Simulation summary

* ZrRb2ClI4Br (I4mm): GGA-PBEsol (remark: doubtful: the cell and its end members may not have kept one structure) mixing energy relative to Rb2ZrClBr5 and Rb2ZrClI5 in the I4mm structure -1.821 meV atom⁻¹